Calculated properties

[DFT (r2SCAN)] Y3O (R-3c): magnetic moment per atom = 0.00 μB/atom
[r2SCAN+U] TaFeLaCaO₆ (No. 7): magnetic moment per atom = 0.00 μB/atom
[r2SCAN+rVV10] CrLaSrGeO₆ (No. 216): magnetic moment per atom = 0.00 μB/atom
[DFT (r2SCAN)] BeMgYPN₄ (No. 82): magnetic moment per atom = 0.00 μB/atom